{"formula": "Pt5Si3", "sg": "Pbam", "case": "(101) surface", "xc": "r²SCAN", "workfunction [eV]": 4.84}
{"formula": "Th5Be4Ga2Ge2Si3", "sg": "Cmcm, orthorhombic", "case": "(151)-oriented surface", "xc": "r²SCAN", "workfunction [eV]": 3.61}
{"formula": "Zr2ZnGa5", "sg": "I-4m2", "case": "(112) surface", "xc": "r²SCAN", "workfunction [eV]": 4.15}
{"formula": "AcSi", "sg": "Cmcm, orthorhombic", "case": "(010)-oriented surface", "xc": "r2SCAN+rVV10", "workfunction [eV]": 2.38}
{"formula": "Ni5Te3", "sg": "Pmmn, orthorhombic", "case": "(101)-oriented surface, ISPIN = 1", "xc": "r²SCAN", "workfunction [eV]": 4.47}
{"formula": "Ni3PdSi4", "sg": "P2_1/m, monoclinic", "case": "(001)-oriented surface, ISPIN = 1", "xc": "r²SCAN", "workfunction [eV]": 4.69}
{"formula": "Nd4Cu3Sb8", "sg": "P-42m, tetragonal", "case": "(100)-oriented surface", "xc": "r²SCAN", "workfunction [eV]": 4.23}
{"formula": "ScSe2", "sg": "P-3m1, trigonal", "case": "(10-12)-oriented surface", "xc": "r2SCAN+D4", "workfunction [eV]": 4.85}
{"formula": "Th2C", "sg": "R-3m", "case": "(10-17) surface", "xc": "r2SCAN+rVV10", "workfunction [eV]": 2.92}
{"formula": "Zr3Al6Ge", "sg": "Cmmm", "case": "(021) surface", "xc": "r²SCAN", "workfunction [eV]": 4.19}
{"formula": "YHfAu6", "sg": "P2_1/m, monoclinic", "case": "(110)-oriented surface", "xc": "r²SCAN", "workfunction [eV]": 4.76}
{"formula": "ScMoGe", "sg": "I4/mmm", "case": "(001) surface", "xc": "r²SCAN", "workfunction [eV]": 2.90}